Calculated properties

crystal & symmetry & case & experiment & method & remark & result \\
\hline
Cs$_2$Pd$_7$Sb$_2$ & P321 & - & - & r2SCAN+rVV10 & - & volume 28.2 Å³ per atom \\
KYTe$_2$ & R$\bar{3}$m & Sb replacing Te & - & r2SCAN+rVV10, against HSE06's band edges & - & defect's acceptor level, above the valence-band top 0.69 eV; defect's deepest level, from the nearer band edge 0.69 eV \\
LaMgNi$_4$(111) & F$\bar{4}$3m & - & - & r2SCAN+rVV10 & - & surface energy 1.78 J/m² \\
ThBrF$_3$ & Pnma & - & - & DD-r2SCANH with spin-orbit coupling & - & theoretical band gap 6.49 eV \\
CsPd2PbSn & I4mm & (001) surface & - & PBE & - & surface energy 0.22 J/m² \\
Ag$_2$ZnIBr$_3$ & R$\bar{3}$m & - & - & r2SCAN+rVV10 & - & formation energy -0.59 eV per atom \\
Dy$_2$Tm$_3$Pd$_2$Tl & I$\bar{4}$2m & - & - & r²SCAN & - & volume 25.0 Å³ per atom \\
Si: silicon with 2 B added and 4 Si removed, in charge state −1, structure 2d96b4 & - & - & - & PBEsol & - & energy from the start 0.54 eV \\
DyNiOsSi$_2$ & I$\bar{4}$m2 & H in an interstitial position & - & r²SCAN & 4f moments left out & binding energy of one added H atom -0.43 eV; volume that one added H atom takes up 1.7 Å³; change of the cell's net moment with one H atom added 0.00 μB \\
YScPd$_2$(110) & Fm$\bar{3}$m & - & - & PBE & - & work function 3.28 eV \\
K$_2$Ag$_3$Ca$_3$Br$_{11}$ & Cm & - & - & r2SCAN+rVV10 & - & theoretical band gap 2.64 eV \\
Ba3PtO & Pnma & (001) surface & - & r2SCAN+rVV10 & - & work function 2.49 eV \\
GaAlPS & R3m & - & - & r2SCAN+rVV10 & - & density 3.17 g/cm³; energy above competing phases 33 meV/atom; cohesive energy 4.14 eV/atom \\
CaSc$_3$CO$_3$(001) & P4/mmm & - & - & r²SCAN & - & surface energy 0.67 J/m² \\
ScGa$_5$(BO$_3$)$_6$(10$\bar{1}$4) & P$\bar{3}$ & alternative termination & - & r²SCAN & - & surface energy 0.92 J/m² \\
Ti2W & I4/mmm & (001) surface & - & PBE & - & work function 3.32 eV \\
Mo$_3$B$_2$S$_9$(10$\bar{1}$2) & P$\bar{6}$2m & - & - & r2SCAN+rVV10 & - & surface energy 1.07 J/m² \\
Ba2Be4Al2O9 & P3 & - & - & r²SCAN & - & density 4.53 g/cm³; cohesive energy 6.09 eV/atom \\
TiGeSb & Pnma & - & - & r²SCAN & - & formation energy -0.40 eV per atom \\
Tl PKA in GaAs (ε = −0.5%) & - & - & - & PBEsol Born-Oppenheimer dynamics with relativistic knock-on kinematics & - & least electron energy that displaces 511 keV \\
WB$_2$P$_4$ & P6$_3$mc & - & - & r²SCAN & - & magnetic moment 0.00 μB per atom \\
Tl2GaAlO4 & R3 & - & - & HSE06 & - & formation energy -1.79 eV per atom \\
VCl$_3$ & R$\bar{3}$ & - & formation enthalpy -137 kcal/mol (BiI3 type) & r2SCAN+rVV10 & - & formation energy -1.70 eV per atom \\
KNa$_2$BN$_2$ & I4/mmm & - & - & HSE06 & - & theoretical least direct gap 3.57 eV \\